Computed values

We ran r2SCAN meta-GGA on TiVC2 (space group C2/m) and found that its resistivity at 300 K of a square wire 8 nm wide in r2SCAN is 43.4 μΩ cm.